formula  system  functional  remark  result
gas-phase reaction GeH3(OEt) → GeH4 + MeCHO  -  PBE0-D3(BJ)  not checked against measurements  reaction enthalpy at 298 K 83.3 kJ/mol; reaction entropy at 298 K and 1 bar 144 J/(mol K)
N_O in low-density a-InGaZnO$_4$ (4.75 g/cm³)  O site originally coordinated by Ga (1.80 Å) and two Zn (1.91, 2.10 Å), E$_F$ at the CBM, referenced to ½N$_2$ and ½O$_2$  DD-PBE0  a learned potential made the glass; not checked against measurements, and a related check on crystals missed; a single hole may be bound too weakly; one site in one model  formation energy (charge 0) 4.48 eV
Ruddlesden-Popper phase Sr$_3$Ti$_2$O$_7$  cell and ions fully relaxed at 0 GPa, I4/mmm, Ruddlesden-Popper prototype axes ordered a ≤ b  GGA-PBEsol  the same calculation in r2SCAN+rVV10 missed its lab check  soft-mode frequency along a 87 cm-1; soft-mode frequency along b 87 cm-1; soft-mode frequency along c 190 cm-1; soft-mode share of the ionic permittivity along a 0.30; soft-mode share of the ionic permittivity along b 0.30; soft-mode share of the ionic permittivity along c 0.34
(0001) surface of ruthenium carrying 4.0 O per nm² on the terrace  etch step *RuO + *O → RuO2(g) (the Ru is an adatom, and takes O from the terrace), surface unit cell of 1.01 nm²  rev-vdW-DF2//r2SCAN+rVV10  not checked against measurements; a structure isn't fully relaxed; its electronic state is in doubt; the open-shell product is less sure  reaction energy (to the separated products) 4.37 eV; desorption energy of the gaseous product 4.19 eV; desorption energy of the gaseous product (from its lowest adsorbed form found) 4.85 eV
Si(001)(2×1)-H  band of the twist of BH2 bonded to two Si (one mode per cell) at the reacting site after the step BH3(g) + H* → BH2* + H2(g) (at a surface Si atom), 2.4 nm² supercell  GGA-PBEsol  not checked against measurements; the product may have lower forms; rough, from few k-points  infrared intensity (per cell, summed over both in-plane directions) 0.1 km/mol
Ruddlesden-Popper phase Sr$_2$TiO$_4$  cell and ions fully relaxed at 0 GPa, I4/mmm, Ruddlesden-Popper prototype axes ordered a ≤ b  DFT-LDA  the same calculation in r2SCAN+rVV10 missed its lab check  soft-mode frequency along a 138 cm-1; soft-mode frequency along b 138 cm-1; soft-mode frequency along c 224 cm-1; soft-mode share of the ionic permittivity along a 0.72; soft-mode share of the ionic permittivity along b 0.72; soft-mode share of the ionic permittivity along c 0.31
amorphous In-Ga oxide (In:Ga = 1:1)  In atom (neighbours O at 2.12, 2.15, 2.18, 2.20, 2.26 and 2.34 Å; nearest metal Ga at 3.05 Å; 4.8 Å from the defect) at an O vacancy (charge +1; the missing O was bonded to 1 In and 2 Ga; nearest metals Ga at 1.7 Å, Ga at 1.8 Å, In at 2.5 Å, In at 3.5 Å and In at 3.8 Å)  LAK on r2SCAN geometries  a learned potential made the glass; this form is never the stable one in HSE06  net s spin on the atom (in its PAW sphere) 0.002 electrons; net p spin on the atom (in its PAW sphere) 0.001 electrons; net d spin on the atom (in its PAW sphere) 0.001 electrons
α-cristobalite SiO$_2$(101) with a single-silanol density of 4.9 nm⁻²  band of the O-H stretch of OH bonded to Hf and Si (one mode per cell) at the reacting site after the step Hf-O-H* + SiCl4 → Hf-O-SiCl3* + HCl (earlier: HfCl4 binds at O-H and loses Cl as HCl, then H2O replaces the grafted group's Cl with OH, releasing HCl (three times)), 1.6 nm² supercell  GGA-PBEsol  the product may have lower forms  mean length of the stretching bonds 0.982 Å
isolated neutral Cl–Sn atom pair  lowest-energy spin-unrestricted solution found  scalar-relativistic r2SCAN  -  net number of unpaired spins (0.25 Å apart) 1; net number of unpaired spins (0.3 Å apart) 1; net number of unpaired spins (0.35 Å apart) 1; net number of unpaired spins (0.4 Å apart) 1; net number of unpaired spins (0.45 Å apart) 3; net number of unpaired spins (0.5 Å apart) 3
Si dangling bond with back-bonds to two Si and one Ge near the interface between SiO$_2$ and Si$_{0.75}$Ge$_{0.25}$(110) pseudomorphic to Si  0.8 Å into the Si0.75Ge0.25 from interface 2, total charge 0, reaction: Si• + H2 → Si-H + H  r2SCAN+rVV10  one path at one site in one model; the released atom ends up bonded, not free; the same calculation in HSE06 missed its lab check  forward barrier 0.97 eV; reverse barrier 0.31 eV; reaction energy (final less initial state) 0.66 eV
the gas-phase protolysis BF3 + HCl → BClF2 + HF  -  transition-state theory with Eckart tunneling on CCSD(T)//ωB97X-D3(BJ)  the same calculation in ωB97M-V missed its lab check on rates  log10 of the rate constant in cm³ molecule⁻¹ s⁻¹ (100 °C, high-pressure limit) -30.2; log10 of the rate constant in cm³ molecule⁻¹ s⁻¹ (200 °C, high-pressure limit) -26.5; log10 of the rate constant in cm³ molecule⁻¹ s⁻¹ (300 °C, high-pressure limit) -24.1; log10 of the rate constant in cm³ molecule⁻¹ s⁻¹ (400 °C, high-pressure limit) -22.3
Si$_{30}$C$_{10}$O$_{55}$H$_{30}$ model of organosilicate glass (SiCOH) with a methyl-to-silicon ratio of 1:3  one Ne atom, at the transition state in the bottleneck of one simulation cell, centered 2.05 Å from the nearest atom of the unperturbed glass, shortest contact Ne···H 2.22 Å  r2SCAN+rVV10  the glass is a bond-switching model  Bader charge of Ne -0.02 e; largest displacement of an atom of the glass 0.30 Å; strain energy of the glass 0.02 eV
reaction of SiH$_2$Cl$_2$ with Si$_2$H$_6$ to form SiH$_3$SiHCl$_2$ and SiH$_4$ in the gas phase  -  ωB97M-V//ωB97X-D3(BJ)  not checked against measurements  activation enthalpy at 298 K (from separated reactants, singlet path) 248.4 kJ/mol
Al(CH$_3$CH(CH$_2$)CH$_3$)3Br on Al-terminated γ-TiAl(110)  -  r2SCAN+rVV10//rev-vdW-DF2  the same calculation in rev-vdW-DF2 missed its lab check; the slab's lower magnetic state isn't used  formation energy (against Al(s), HBr(g), CH4(g) and H2(g)) 6.01 eV
H-terminated Ge(100)-(2×1) (one H per dimer atom)  cell's unreacted Ge-H bonds (7, held in place) around the step Ge-H* + SiMe3(NMe2) → Ge-SiMe3* + HNMe2, 1.3 nm² supercell  PBEsol Born charges  not checked against measurements; the product may have lower forms; rough, from few k-points  summed infrared intensity of their stretches (after the step, field normal to the surface) 143 km/mol
missing oxygen atom in amorphous In-Ga-Zn oxide with In, Ga and Zn in the atomic ratio 2:3:1  O site with 2 Ga + 1 Zn neighbours, averaged over 4 sites, E$_F$ = CBM, ½O$_2$ reference  HSE  a learned potential made the glass; not checked against measurements  formation energy (charge +2) 3.53 eV